Computed values

Ge1 Ru8 in #139; PBEsol; energy of formation: 0.05 eV/atom
Ge4RuP4 in P1; AM05 (remark: doubtful: it includes the strain energy of another functional's geometry); energy of formation: -0.25 eV/atom
Hf5 S3 Zr1 in #146; r2SCAN; energy of formation: -1.17 eV/atom
Bi1 In2 Sn1 Zr12 in #202; r2SCAN; energy of formation: -0.31 eV/atom
Cl2 H1 K1 in #166; RPA@r²SCAN; energy of formation: -1.35 eV/atom
PbZn7S7Se in P3m1; PET-MAD-S 1.6 (machine-learned potential); energy of formation: -0.91 eV/atom
ordered CaSi0.25Ge0.75 in #8; SevenNet-l3i5 (machine-learned potential); energy of formation: -0.63 eV/atom
Ga2 Ni1 Ta1 in #123; HSE06; energy of formation: -0.30 eV/atom
MgHg2Zn3S6 in Cm; PET-OMAD-S (machine-learned potential); energy of formation: -0.69 eV/atom
Ru2 V1 Zn1 in #225; r2SCAN; energy of formation: -0.29 eV/atom
Cr1 Ga1 Pt2 in #123; PET-OMat-S (machine-learned potential); energy of formation: -0.41 eV/atom
Ge2 Mo1 Si4 W2 in #42; rev-vdW-DF2; energy of formation: -0.17 eV/atom
Ag1 Co1 Ni2 in #44; r2SCAN (remark: doubtful: it includes the strain energy of another functional's geometry); energy of formation: 0.33 eV/atom
InAl3STe5 in Cm; HSE06 (remark: doubtful: it includes the strain energy of another functional's geometry); energy of formation: -0.57 eV/atom
Ge4SeSTe2 in I-4; PBEsol; energy of formation: 0.09 eV/atom
Hf4CoGa3 in Pmm2; PET-OMat-S (machine-learned potential); energy of formation: -0.45 eV/atom